[LAK + Landauer transport] fcc Cu(111) / bcc Mo(110) junction, bottom-up sequence, lattice matching 10:8 (surface cells), largest strain 0.9%, in-plane rotation of close-packed rows 6° per successive crystal (remark: the same calculation in r2SCAN missed its lab check; an idealized interface): specific resistance (resistance × area) = 1.53 fΩ m², average electron reflection coefficient = 63.1 %, Landauer conductance per unit cross-sectional area = 0.4110 ×10¹⁵ S/m²
[LAK on r²SCAN geometries] InGaZnO4 (amorphous, low density, 5.53 g/cm³), Zn atom (bonded to 4 O; 3.69 Å from the defect) at an O vacancy holding two H (charge 0; as two H on metals; the missing O was bonded to 4 In; nearest metals In at 2.1 Å, In at 2.3 Å, In at 2.3 Å, In at 2.5 Å and Zn at 3.5 Å) (remark: such values missed their lab check; a learned potential made the glass; the structure isn't a minimum in HSE06): QCC C_Q for Zn-67 = -24.6 MHz